Simulation summary

Calculations on a sheet of GaSbSe2Te with PBEsol (remark: doubtful) yield an IP of 5.0 eV.

Calculations on Be₄SeTe₃ (P-4m2) with HSE06@PBE yield a calculated band-gap energy of 2.5 eV.